First-principles data

## NbCu2Zn3 in P4/mmm, No. 123
PBEsol results
electronic density of states near the Fermi level (within about 0.4 eV): 0.365 states/eV per atom

## (100)-oriented Pt4NiGa surface in Cmmm, No. 65, t_film = 7.8 Å
r2SCAN results
mean NN distance: 2.585 angstrom
separation of the film's two opposite outermost atomic planes: 6.103 angstrom
shortest interatomic contact: 2.566 angstrom

## SrCuTeO6 in P312, neutral Li interstitial, 27-atom cell
HSE06 results
total spin moment per cell: 4 Bohr magnetons

## CdAs2 in P21/c, (100) surface, 9.6 Å film
PBEsol results
E_vac − E_CBM: 3.72 eV

## (10-10)-oriented TiNb2Zn6 surface in P6/mmm, No. 191, t_film = 6.3 Å
TM results
remark: doubtful: it includes the strain energy of another functional's geometry
surface energy γ: 2.17 J m⁻²

## CoGaB2O6 in R-3, No. 148, Cd_Ga center, 1 in every 4 substituted
PBEsol results
a: 4.551 angstrom
c-axis length: 14.15 angstrom
average distance from the dopant site to its 6 nearest neighbors: 2.191 angstrom
ΔV_atom/V_atom: 3.477 %

## (110)-oriented Zn3S2Se surface in Cmc2_1, No. 36, t_film = 7.6 Å
r2SCAN results
E_vac − E_CBM: 3.30 eV

## MgSc6Sn in P-6m2, No. 187
PBEsol results
electronic density of states near the Fermi level (within about 0.4 eV): 1.413 states/eV per atom
VRH shear modulus G: 37.58 GPa
Young's modulus (Voigt–Reuss–Hill average): 93.75 GPa
elastic tensor component C11: 107.9 GPa
elastic tensor component C12: 42.89 GPa
elastic tensor component C13: 34.91 GPa

## (010)-oriented Ti3Ir2NiIn2Al surface in Amm2, No. 38, t_film = 12.6 Å
HSE06 results
electronic density of states near the Fermi level (within about 0.2 eV): 0.456 states/eV per atom

## Sn3Te in P4/mmm, Sb substituting for Sn (next to 4 Sn and 2 Te), 1 in 24
optPBE-vdW results
electronic density of states near the Fermi level (within about 0.4 eV): 0.454 states/eV per atom

## Nb4MoS10 in R3m, neutral Nb vacancy (site 3 of 4), 45-atom cell, from the pure elements
HSE06+D3(BJ) results
remark: doubtful: it includes the strain energy of another functional's geometry
formation energy E_f: 5.88 eV

## NaAgAl2Se4 in I-4, No. 82
r2SCAN results
K_0: 46 GPa

## (100)-oriented Gd2Au2Sn surface in P4/mbm, No. 127, t_film = 3.9 Å
PBEsol results
vacuum work function: 3.73 eV

## Fe3CoN4 in P-43m, No. 215
rSCAN results
remark: doubtful: it includes the strain energy of another functional's geometry
CoN–FeN mixing energy (F-43m endmembers as reference): -19.44 meV atom⁻¹

## (110)-oriented Ba2PoMnO6 surface in Fm-3m, No. 225, t_film = 5.8 Å
vdW-DF-C09 results
remark: not the ground state
largest local spin magnetic moment μ_spin: 2.472 Bohr magnetons

## (110)-oriented TaNi2Ga surface in Fm-3m, No. 225, t_film = 8.4 Å
HSE06 results
electronic density of states near the Fermi level (within about 0.2 eV): 0.375 states/eV per atom

## Rh2Cu in P-3m1, No. 164, Co_Cu center, 1 in every 9 substituted
PBEsol results
energy of substitution: 0.36 eV

## (110)-oriented monoclinic Pt3Si surface, t_film = 9.1 Å
HISS results
remark: doubtful: it includes the strain energy of another functional's geometry
surface energy γ: 1.69 J m⁻²

## Sc5HfN4, (100) film, around 13 Å in thickness, indices relative to the ordered structure's axes, outermost Sc exchanged for Al
LDA results
vacuum work function: 3.75 eV

## half-Heusler ErPdSb
r2SCAN results
electronic density of states near the Fermi level (within about 0.4 eV): 1.430 states/eV per atom
spin polarisation near the Fermi level: -94.69 %
largest local spin magnetic moment μ_spin: 2.907 Bohr magnetons

## (11-20)-oriented Pb2CdSeTe2 surface in P3m1, No. 156, t_film = 10.9 Å
HSE06 results
calculated direct gap E_g,dir: 1.581 eV

## Ti10ZnSb5 in C2, No. 5, neutral Ti_Sb center (next to 10 Ti), 32-atom supercell, elemental reference states
r2SCAN+SOC results
remark: doubtful: it includes the strain energy of another functional's geometry
formation energy E_f: 2.03 eV

## PbSnSSe in P2_1/m, No. 11, P_Se center, 1 in every 8 substituted
PBEsol results
remark: doubtful
energy of substitution: 1.19 eV

## Mn2FePt2Ni7 in Cmmm, neutral Fe-on-Pt antisite, 24-atom cell
HSE06 results
electronic density of states near the Fermi level (within about 0.4 eV): 0.206 states/eV per atom
spin polarisation near the Fermi level: -0.81 %
total spin moment per cell: 37.87 Bohr magnetons
largest local spin magnetic moment μ_spin: 4.048 Bohr magnetons